Computed values

formula	symmetry	case	method	electronic DOS in a window of about ±0.4 eV centered on the Fermi energy [states/eV per atom]	near-EF spin polarization [%]	total magnetic moment per cell [μB]	highest spin moment of any atom [μB]
manganese titanium chromium telluride (Mn2TiCrTe6)	R3	neutral vacancy on the manganese sublattice (VMn) (next to 1 Cr and 6 Te), simulation box of 30 atoms	DFT (PBEsol)	0.653	6.53	10	3.420